First-principles data

- wurtzite gallium nitride, pair made of Ga-site B and Ga-site Be (BGa–BeGa), spin magnetic moments of 1 and 0 μB in charge states 0 and -1, respectively: HISS (remark: the pair isn't bound at some charges; such barriers missed their lab check, and real ones can be far lower) classical electron trapping barrier from configuration-coordinate potential energy curves, defect charge 0 before capture 1.27 eV